First-principles data

According to DD-r²SCAN, a complex of gallium on the aluminum site and nitrogen on the oxygen site in θ-aluminum oxide (C2/m, No. 12) (ground-state structure at each charge state q) (remark: not checked against measurements) has a relaxation volume (charge 0) of 4.7 Å³.
At the r2SCAN meta-GGA level, a complex of aluminum on the hafnium site and niobium on the hafnium site in monoclinic hafnia (P21/c, No. 14) (ground-state structure at each charge state q) (remark: the pair may not be bound; not checked against measurements) shows a relaxation volume (charge -2, Fermi level at the valence band top) of 0.1 Å³ and a relaxation volume (charge -2, Fermi level at the conduction band bottom) of -1.6 Å³.
According to DFT (PBEsol), interstitial cobalt in 3C-silicon carbide (in the lowest-lying minimum on its diffusion path) (remark: not checked against measurements) has a relaxation volume (charge +1, Fermi level at the valence band top) of 8.9 Å³ and a relaxation volume (charge +1, Fermi level at the conduction band bottom) of 8.3 Å³.